DFT results

amorphous In-Zn oxide (In:Zn = 1:2), H atom (neighbours In at 1.92 Å (which has 5 O), In at 2.04 Å (5 O); nearest O at 2.55 and 2.70 Å) at interstitial H (charge -1; as H on metal; nearest metals In at 1.9 Å, In at 2.0 Å, Zn at 2.8 Å, In at 2.9 Å and Zn at 3.1 Å) by HSE06 on r2SCAN geometries (remark: such values missed their lab check, which had only other elements; a learned potential made the glass; usually not the lowest form at this charge; the sign means little, as η is near 1) => ²H quadrupolar coupling constant (C_Q) -0.030 MHz, asymmetry parameter of the nuclear quadrupole interaction 0.92
α-Al2O3 (space group R-3c), Ta on Al's site, charge -1, spin 3/2, about C3 symmetry, nucleus: Ta with 6 O at 2.11 to 2.16 Å, part of the defect and with the most spin by DD-PBE0 on HSE06 geometries => N↑ − N↓ in the atom's Voronoi cell 2.063 electrons